DFT results

## rhombohedral Sr2Hf7O16 [R-3]
r²SCAN results
ε(0): 17.9

## orthorhombic Be2PN3 [Cmc21]
r²SCAN results
ε(0): 8.7